First-principles data

Q: What does r2SCAN meta-GGA give for interstitial Cu at the Al core of the perfect 60° dislocation in AlAs (F-43m) (Burgers vector 1/2⟨110⟩, line along ⟨110⟩, glide plane (111), core structure: glide set, with a 5/7 ring and a single period, one defect per 16.1 Å of line)?
A: The shortest interatomic distance from Cu in the bulk crystal (charge state +1) is 2.49 Å and the q_Löwdin(Cu), bulk, defect charge +1 is 0.83 e.